First-principles data

formula	case	theory	length of the F-Al bond anchoring it to the surface prior to recoil [Å]	Bader charge on the kicked F atom before the kick [e]	mean Bader charge on the bonded Al neighbors before the kick [e]
clean Al(100) surface after addition of 3.1 F/nm²	recoil ejection of F from the surface, outward normal impulse on an outermost fluorine atom bound to 1 surface aluminum atom, 1.27 nm² simulation cell at 0 K	r2SCAN	1.63	-0.83	2.52